Q: What does GGA-PBEsol give for HfN [P63/mmc]?
A: The formation energy is -1.87 eV per atom.
Measurements on HfN (Fm-3m) find a formation enthalpy of -369.3 kJ/mol (298 K).